We ran r²SCAN on the (111) CTB in GaAs (F4̄3m, cubic) (rotation twin, +2% biaxial in-plane strain (tension positive), recurring with a period of 36 Å) (remark: not checked against measurements; a shift away from the gap comes only from the repetition) and found that its calculated bandgap narrowing is -0.010 eV, its valence band edge shift with respect to the perfect crystal is -0.003 eV and its E_CBM − E_CBM(perfect crystal) is 0.008 eV.